Simulation summary

Task: estimate the MS-PBEl result for BiLiSr [P-6m2, hexagonal].
Answer: electron effective mass m* 0.55 m_0

Task: estimate the SCAN+rVV10 result for BiScS3 [R3c, rhombohedral] (ε_biax = +2% in the (0001) plane, all other strains zero) (remark: doubtful).
Answer: electron effective mass m* 0.66 m_0

Task: estimate the SCAN+rVV10 result for wurtzite GaP [P63mc, hexagonal] (at p = 4 GPa) (remark: doubtful).
Answer: electron effective mass m* 0.31 m_0
Measurements on GaP (F-43m) find an electron mass of 0.25 m_e (n-type, cyclotron mass, B along [100], pulsed-field cyclotron resonance).

Q: What does DFT (PBEsol) give for Cu4ZnCdSi2S4Se4 [P1] (-1% uniaxial strain along [010])?
A: The electron effective mass m* is 0.13 m_0.